First-principles data

r2SCAN + Boltzmann transport with a constant relaxation time gives Sr3Tl5 [Cmcm] (r²SCAN meta-GGA geometry, axes labelled c, a, b from longest to shortest) (remark: this method missed its lab check on Hall coefficients for a constant mean free path; a component's sign depends on the scattering that is assumed) a low-field ordinary Hall constant at 295 K for a field applied along the a direction (positive if hole-like) of -2.62 ×10⁻¹⁰ m³/C, an ordinary Hall effect (OHE) coefficient in a weak b-axis magnetic field at 295 K (negative for electrons) of -3.08 ×10⁻¹⁰ m³/C, an ordinary part of the weak-field Hall coefficient at 295 K for H//c (RH < 0 if electron-like) of -0.647 ×10⁻¹⁰ m³/C and an orientation-averaged normal Hall coefficient at 295 K (low field, negative for n-type conduction) of -2.12 ×10⁻¹⁰ m³/C.

HSE06 + Boltzmann transport with a constant mean free path predicts that AuTl2 [I4/mcm] (r2SCAN-optimized geometry) (remark: the same calculation in r2SCAN missed its lab check) has a low-field ordinary Hall constant at 295 K for a field applied along the a direction (positive if hole-like) of -2.54 ×10⁻¹⁰ m³/C, an ordinary part of the weak-field Hall coefficient at 295 K for H//c (RH < 0 if electron-like) of -1.24 ×10⁻¹⁰ m³/C and an orientation-averaged normal Hall coefficient at 295 K (low field, negative for n-type conduction) of -2.10 ×10⁻¹⁰ m³/C.

r2SCAN+SOC + Boltzmann transport with a constant mean free path gives Li7Ge2 [Cmmm] (r²SCAN geometry, c < a < b setting) (remark: the same calculation in r2SCAN missed its lab check; so anisotropic that a polycrystal's value can lie far from the mean) a low-field ordinary Hall constant at 295 K for a field applied along the a direction (positive if hole-like) of -13.1 ×10⁻¹⁰ m³/C, an ordinary Hall effect (OHE) coefficient in a weak b-axis magnetic field at 295 K (negative for electrons) of -10.1 ×10⁻¹⁰ m³/C, an ordinary part of the weak-field Hall coefficient at 295 K for H//c (RH < 0 if electron-like) of 15.0 ×10⁻¹⁰ m³/C and an orientation-averaged normal Hall coefficient at 295 K (low field, negative for n-type conduction) of -2.75 ×10⁻¹⁰ m³/C.

LAK + Boltzmann transport with a constant relaxation time gives CaAuGa [Pnma] (r²SCAN meta-GGA geometry, axes labelled c, a, b from longest to shortest) (remark: the same calculation in r2SCAN missed its lab check on Hall coefficients for a constant mean free path; the mean Hall coefficient's sign depends on the scattering that is assumed) a low-field ordinary Hall constant at 295 K for a field applied along the a direction (positive if hole-like) of 4.86 ×10⁻¹⁰ m³/C, an ordinary Hall effect (OHE) coefficient in a weak b-axis magnetic field at 295 K (negative for electrons) of -2.06 ×10⁻¹⁰ m³/C, an ordinary part of the weak-field Hall coefficient at 295 K for H//c (RH < 0 if electron-like) of 0.962 ×10⁻¹⁰ m³/C and an orientation-averaged normal Hall coefficient at 295 K (low field, negative for n-type conduction) of 1.25 ×10⁻¹⁰ m³/C.

LAK + Boltzmann transport with a constant relaxation time predicts that Y3Rh2Si3 [Cmcm] (r2SCAN structure, axes a < b < c) (remark: the same calculation in r2SCAN missed its lab check on Hall coefficients for a constant mean free path; the mean Hall coefficient's sign depends on the scattering that is assumed) has a low-field ordinary Hall constant at 295 K for a field applied along the a direction (positive if hole-like) of 0.585 ×10⁻¹⁰ m³/C, an ordinary Hall effect (OHE) coefficient in a weak b-axis magnetic field at 295 K (negative for electrons) of 0.316 ×10⁻¹⁰ m³/C, an ordinary part of the weak-field Hall coefficient at 295 K for H//c (RH < 0 if electron-like) of 3.54 ×10⁻¹⁰ m³/C and an orientation-averaged normal Hall coefficient at 295 K (low field, negative for n-type conduction) of 1.48 ×10⁻¹⁰ m³/C.

HSE06 + Boltzmann transport with a constant mean free path gives Mg5Tl2 [Ibam] (r2SCAN structure, axes c < a < b) (remark: the same calculation in r2SCAN missed its lab check) a low-field ordinary Hall constant at 295 K for a field applied along the a direction (positive if hole-like) of -2.13 ×10⁻¹⁰ m³/C, an ordinary Hall effect (OHE) coefficient in a weak b-axis magnetic field at 295 K (negative for electrons) of -1.00 ×10⁻¹⁰ m³/C, an ordinary part of the weak-field Hall coefficient at 295 K for H//c (RH < 0 if electron-like) of 0.603 ×10⁻¹⁰ m³/C and an orientation-averaged normal Hall coefficient at 295 K (low field, negative for n-type conduction) of -0.842 ×10⁻¹⁰ m³/C.

r2SCAN + Boltzmann transport with a constant mean free path gives 3R-Nb2CS2 (r2SCAN-optimized geometry) (remark: this method missed its lab check; without dispersion, so weakly bound layers or chains may lie too far apart; the mean Hall coefficient's sign depends on the scattering that is assumed; the bands' parts of the mean Hall coefficient nearly cancel, so unequal scattering could change even its sign; so anisotropic that a polycrystal's value can lie far from the mean) a low-field ordinary Hall constant at 295 K for a field applied along the a direction (positive if hole-like) of 1.76 ×10⁻¹⁰ m³/C, an ordinary part of the weak-field Hall coefficient at 295 K for H//c (RH < 0 if electron-like) of -6.29 ×10⁻¹⁰ m³/C and an orientation-averaged normal Hall coefficient at 295 K (low field, negative for n-type conduction) of -0.924 ×10⁻¹⁰ m³/C.

LAK + Boltzmann transport with a constant mean free path predicts that CaNi4Sn2 [I4/mcm] (r2SCAN-optimized geometry) (remark: the same calculation in r2SCAN missed its lab check; so anisotropic that a polycrystal's value can lie far from the mean) has a low-field ordinary Hall constant at 295 K for a field applied along the a direction (positive if hole-like) of -2.09 ×10⁻¹⁰ m³/C, an ordinary part of the weak-field Hall coefficient at 295 K for H//c (RH < 0 if electron-like) of -4.55 ×10⁻¹⁰ m³/C and an orientation-averaged normal Hall coefficient at 295 K (low field, negative for n-type conduction) of -2.91 ×10⁻¹⁰ m³/C.